DFT results

Crystal; Symmetry; System; Functional; Net spin moment of the cell [μB]; Largest spin moment on one atom [μB]
Li2FeAlO4; Pmn2_1, No. 31; nitrogen dopant on an oxygen site (N_O) (site 2 of 3), 1 out of 16; SCAN; 19; 4.036